First-principles data

NiMgO3 (R-3) / LDA (remark: doubtful) / electron effective mass m* 4.20 m₀
Al4CaSr3O10 (P1) / GGA-PBEsol / electron effective mass m* 0.43 m₀
HgCd2Mg2SeTe4 (C2) / LDA / electron effective mass m* 0.08 m₀
SnBa2GeO6 (P21) / r²SCAN / electron effective mass m* 0.45 m₀
Sn3HfS5Se3 (Pm), freestanding sheet, 1 layer / HISS / electron effective mass m* 0.30 m₀
ordered W0.5Mo0.5Te2 (Cmm2), freestanding sheet, 1 layer / r²SCAN / electron effective mass m* 0.40 m₀
In2CuAgTe4 (I-42m) / HSE / electron effective mass m* 0.07 m₀
Al4ScY3O12 (Pm) / r²SCAN (remark: doubtful) / electron effective mass m* 4.82 m₀